Compound, Space group, Functional, Result, observed
K₂Ba₄W₂O₁₁ (potassium barium tungsten oxide), No. 1, r²SCAN, magnetic moment 0.00 μB/atom, -
KAgNiF₅ (potassium silver nickel fluoride), No. 47, r²SCAN+U, maximum local magnetic moment 0.91 μ_B; magnetization 0.00 T; E(lowest non-FM order) − E(FM) -83 meV per magnetic atom, -
KNiP, P63/mmc, r²SCAN+rVV10, computed VBM–CBM gap 0.00 eV, -
LiTlS₂ (lithium thallium sulfide), No. 166, r²SCANh, computed VBM–CBM gap 1.37 eV, -
intermetallic LiCuBe₅, No. 187, r²SCAN, compression modulus 106 GPa, -
NiAs-type manganese monoselenide, No. 194, GGA-PBE, enthalpy of formation -0.42 eV atom⁻¹, "MnSe (Fm-3m): formation enthalpy -172 kJ/mol, or -0.889 eV/atom"
Cs₂HgAs₂ (cesium mercury arsenide), No. 60, HSEsol, computed VBM–CBM gap 1.43 eV, -
Ir₆Ga₂B (iridium gallium boride), No. 225, r²SCAN, computed VBM–CBM gap 0.00 eV, -